formula & space group & theory & formation enthalpy [eV per atom] \\
\hline
AgLiWO4 & I-4 & DFT-r2SCAN & -1.9 \\